Simulation summary

With r2SCAN+rVV10, we obtain for cation–anion co-doped tetragonal HfO₂ (P42/nmc) with Sc on 6.25% of cation sites and H on 3.12% of anion sites (stress-free, one quasi-random Hf30Sc2O62H2 cell) (remark: the cell is held, and may deform if free) a mean Born effective charge of Sc of 3.87 e, a mean Born effective charge of Hf of 5.24 e, a mean Born effective charge of O of -2.63 e and a mean Born effective charge of H of -0.95 e.

With r2SCAN+rVV10, we obtain for tetragonal (P42/nmc) ZrO2 with Sc on 12.5% of the cation sites and W on 6.25% of the cation sites (stress-free, one quasi-random Zr26Sc4W2O64 cell) a mean Born effective charge of Sc of 4.05 e, a mean Born effective charge of Zr of 5.46 e, a mean Born effective charge of W of 6.80 e and a mean Born effective charge of O of -2.68 e.